Within one-shot HSE06 on r²SCAN+rVV10 orbitals and geometries, a free-standing (101) slab of tetragonal (P42/nmc) HfO₂ with 6 cation layers (indexed on a 3.6 × 3.6 × 5.2 Å cell, bare, doped with 1 Al for Hf and 1 interstitial H per 45 Å² cell, dopants in the middle layers) (remark: not checked against measurements; the doped film is only metastable) is found to have a dopant solution energy (sources: corundum and H₂O, sink: monoclinic HfO₂) of 1.137 eV per Al.